Task: estimate the HSE06 result for BeCdHgSe3 (space group P3m1) (+0.5% biaxial strain in the (0001) plane).
Answer: lattice constant a 4.130 Å, lattice constant c 10.23 Å, density 6.140 g/cm³, mean distance to the nearest neighbour 2.445 Å, shortest distance from Se to its first shell of neighbours 2.183 Å and longest distance from Se to its first shell of neighbours 2.637 Å

Task: estimate the r2SCAN result for Sc3FeO6 (space group Cmc21) (no spin).
Answer: lattice constant a 8.260 Å, lattice constant b 10.32 Å, lattice constant c 5.157 Å, density 4.331 g/cm³ and mean distance to the nearest neighbour 1.943 Å

Task: estimate the r2SCAN result for Y6As2SbBi3 (space group C2/m).
Answer: lattice constant a 18.93 Å, lattice constant b 4.326 Å, lattice constant c 8.707 Å, density 6.863 g/cm³, mean distance to the nearest neighbour 2.998 Å and β of the conventional cell 103.6 °

Q: What does r2SCAN give for GaAlZn8 (space group C2/m) (under biaxial strain of -1.5% in the (001) plane)?
A: The lattice constant a is 21.93 Å, the lattice constant b is 2.811 Å, the lattice constant c is 4.768 Å, the density is 7.018 g/cm³, the mean distance to the nearest neighbour is 2.669 Å and the shortest distance from Zn to its first shell of neighbours is 2.644 Å.

Q: What does rVV10 give for CdAsI (space group P21/m) (-3% biaxial strain in the (001) plane)?
A: The lattice constant a is 4.390 Å, the lattice constant b is 4.034 Å, the lattice constant c is 11.68 Å, the density is 5.138 g/cm³, the mean distance to the nearest neighbour is 2.679 Å and the shortest distance from Cd to its first shell of neighbours is 2.680 Å.

Q: What does r2SCAN give for GaZnNi4Hf2 (space group P-3m1) (uniaxial strain ε = -1.6% along [1-100])?
A: The lattice constant a is 3.996 Å, the lattice constant c is 7.983 Å, the density is 10.81 g/cm³, the mean distance to the nearest neighbour is 2.463 Å, the shortest distance from Ga to its first shell of neighbours is 2.403 Å and the longest distance from Ga to its first shell of neighbours is 2.430 Å.

Q: What does PBEsol give for USb2 (space group P4/nmm)?
A: The lattice constant a is 4.254 Å, the lattice constant c is 8.511 Å, the density is 10.39 g/cm³ and the mean distance to the nearest neighbour is 3.050 Å.
In the lab, it shows a = 4.27, c = 8.75 Å (Fe2As type, x-ray diffraction) and a density of 10.04 g/cm³ (tetragonal).

Task: estimate the PBEsol result for CoMo2Ti (space group Imm2) (all spins aligned parallel).
Answer: lattice constant a 3.114 Å, lattice constant b 4.330 Å, lattice constant c 8.349 Å, density 8.810 g/cm³ and mean distance to the nearest neighbour 2.584 Å

Task: estimate the r2SCAN+D3(BJ) result for ReTa3S8 (space group P-6m2) (under biaxial strain of +4.5% in the (0001) plane).
Answer: lattice constant a 3.454 Å, lattice constant c 23.98 Å, density 6.607 g/cm³, mean distance to the nearest neighbour 2.485 Å, shortest distance from Ta to its first shell of neighbours 2.497 Å and longest distance from Ta to its first shell of neighbours 2.508 Å

Task: estimate the r2SCAN result for ZnAg3Y4 (space group P4/mmm) (under biaxial strain of -1% in the (001) plane).
Answer: lattice constant a 3.572 Å, lattice constant c 14.61 Å, density 6.634 g/cm³, mean distance to the nearest neighbour 3.110 Å, shortest distance from Y to its first shell of neighbours 3.080 Å and longest distance from Y to its first shell of neighbours 3.693 Å

Q: What does PBEsol give for Cu2CoSc3 (space group P4/mmm)?
A: The lattice constant a is 3.149 Å, the lattice constant c is 9.627 Å, the density is 5.582 g/cm³ and the mean distance to the nearest neighbour is 2.731 Å.

Task: estimate the PBEsol result for Sn4CoFe (space group I422).
Answer: lattice constant a 6.316 Å, lattice constant c 5.375 Å, density 9.133 g/cm³ and mean distance to the nearest neighbour 2.704 Å